According to HSE06, vanadium replacing Si neighboring interstitial F in 4H-carborundum (4H polytype, charge -2, spin 1, on the hexagonal site of Si, about Cs symmetry, nucleus: Si with 4 C at 1.84 to 1.89 Å, 3.08 Å from the atom with the most spin, mean of 3 alike) (remark: the isotropic part lacks core polarization) has a smallest-magnitude principal value of the ²⁹Si hyperfine tensor of -13.9 MHz, a median-magnitude eigenvalue of A(²⁹Si) of -14.0 MHz and a ²⁹Si A-tensor eigenvalue of greatest magnitude of -16.5 MHz.
According to HSE06, interstitial Rh in β-Si3N4 (P63/m) (charge +2, spin 1/2, about Ci symmetry, nucleus: Si with 4 N at 1.70 to 1.78 Å, 2.81 Å from the atom with the most spin, mean of 2 alike) (remark: the isotropic part lacks core polarization) has a smallest-magnitude principal value of the ²⁹Si hyperfine tensor of 0.36 MHz, a median-magnitude eigenvalue of A(²⁹Si) of 0.51 MHz and a ²⁹Si A-tensor eigenvalue of greatest magnitude of -1.72 MHz.